DFT results

| Crystal | Space group | Method | Result |
|---|---|---|---|
| monoclinic Cu5In | #12 | r2SCAN | Cu 3d orbital occupancy per atom 9.8; copper 3d band centre (filled states only, Fermi level at zero) -3.14 eV; In 5s orbital occupancy per atom 1.3; indium 5s band centre (filled states only, Fermi level at zero) -6.55 eV; In 5p orbital occupancy per atom 2.8; indium 5p band centre (filled states only, Fermi level at zero) -3.94 eV |
| monoclinic Cu5Sn | #5 | r2SCAN | stiffness coefficient c44 45.1 GPa; stiffness coefficient c55 49.4 GPa; stiffness coefficient c66 22.1 GPa; stiffness coefficient c15 2.6 GPa; stiffness coefficient c25 -2.2 GPa; stiffness coefficient c35 0.7 GPa |